Calculated properties

CHC* dissociating to C2* + H* on Al/Cu-terminated η2-CuAl(001) (b < c < a) was studied in rev-vdW-DF2 (remark: not checked against measurements), where its reaction energy (each species adsorbed separately) equals 0.29 eV.